Calculated properties

When Al4NPAs2 (Cm) is calculated with GFN1-xTB (tight binding), the modulus of rigidity (Hill average) is 28.12 GPa, the Hill Young's modulus E$_{H}$ is 73.97 GPa, the Poisson's ratio (Hill) is 0.315, the empirically predicted hardness H$_{V}$ is 4.246 GPa, the polycrystalline longitudinal elastic wave velocity v$_{l}$ is 5.618 km s⁻¹ and the S-wave velocity of the polycrystalline material is 2.917 km s⁻¹. We ran GGA-PBEsol on orthorhombic tridymite (SiO2) (C2221) and found that its modulus of rigidity (Hill average) is 25.64 GPa and its Hill Young's modulus E$_{H}$ is 51.90 GPa. As measured, SiO2 (amorphous) has a shear modulus of 30 GPa (quartz fiber) and a Young's modulus of 70 GPa (bulk). We ran PET-MAD-S 1.6 (machine-learned potential) on CuGaAsF (I2$_{1}$2$_{1}$2$_{1}$, No. 24) and found that its modulus of rigidity (Hill average) is 19.35 GPa and its Hill Young's modulus E$_{H}$ is 43.42 GPa. When InScN2 (P4/mmm) is calculated with GGA-PBEsol, the modulus of rigidity (Hill average) is 120.8 GPa, the Hill Young's modulus E$_{H}$ is 300.1 GPa, the elastic stiffness constant C$_{11}$ is 381.5 GPa, the elastic stiffness constant C$_{12}$ is 83.46 GPa and the elastic stiffness constant C$_{13}$ is 127.1 GPa.